[r²SCAN on HSE06 geometries] alpha-quartz SiO2 [P3221, #154], sulfur on the oxygen site adjacent to hafnium on the silicon site, charge +3, spin 1/2, about C1 symmetry, nucleus: Hf with 6 O at 1.89 to 2.56 Å, part of the defect, 3.84 Å from the atom with the most spin (remark: the isotropic part lacks core polarization): A_iso(¹⁷⁷Hf) = -1.04 MHz, dipolar ¹⁷⁷Hf hyperfine coupling constant T (A∥ = a_iso + 2T) = 0.20 MHz
[DD-PBE0 on HSE06 geometries] hexagonal GeO2, sulfur on the oxygen site, charge +1, spin 1/2, about C1 symmetry, nucleus: O with 2 Ge at 1.75 to 1.76 Å, 2.94 Å from the atom with the most spin (remark: a lower, rearranged state exists): isotropic part of the ¹⁷O hyperfine tensor = -22.6 MHz, ¹⁷O anisotropic HFCC A_aniso (A∥ = A_iso + 2A_aniso) = -5.38 MHz, ¹⁷O quadrupole coupling constant = -7.30 MHz, Voronoi spin population of the atom = 0.035 electrons
[DFT (r2SCAN)] amorphous InGaZnO4, In atom (bonded to 5 O; 3.45 Å from the defect) at an O vacancy with one H 2.1 Å away (charge -1; as H on metal; the missing O was bonded to 1 Ga and 2 Zn; the metals nearest to the vacant site are Zn at 1.4 Å, Ga at 1.6 Å, Zn at 2.8 Å, Zn at 3.4 Å and Zn at 3.6 Å) (remark: not checked against measurements; a learned potential made the glass; metals trap two of the electrons, and in HSE06 such forms are almost never as stable as charge +1; without the cell's charged background, about 0.2 eV higher per unit of positive charge; with the core hole its sign may differ): initial-state In 1s core-level binding energy shift relative to the In average in the defect-free film = -0.01 eV, initial-state In 1s core-level shift (CLS) from the same atom's binding energy in the pristine structure = 0.05 eV
[HISS] Si, interstitial oxygen atom adjacent to an interstitial nitrogen atom, total spin moment of 0 μB in the +1 charge state and 1 μB in the 0 charge state (remark: one charge is never the lowest (negative U); one vibration describes it poorly; from an extrapolated curve; such barriers missed their lab check, and real ones can be far lower): classical electron capture barrier at charge +1 from the configuration coordinate diagram = 0.21 eV, electron capture barrier from Marcus theory (initial charge state +1) = 0.12 eV